Computed values

[r²SCAN on r²SCAN+rVV10 geometries] Si(100)-(2×1) with one OH and one H coadsorbed on each dimer in a non-alternating arrangement along the row, S atom (in F2S, which has no bond to the surface; bonded to 2 F; accepting an H bond from O) of reacted SF4 (split into F2S (with no bond to the surface) and 2 × F (on Si)), coverage 0.85 per nm² (remark: the surface is metastable, as it has a lower form; other products may be lower; less sure, as electrons probably drifted into a level that the hole pulls down; a charge-transfer final state, so the main line may lie higher): Bader charge of S with the core hole (hole charge included) = 1.16 e, Bader electron gain ΔN of the adsorbate in response to core ionization (overestimates the transferred charge) = 0.65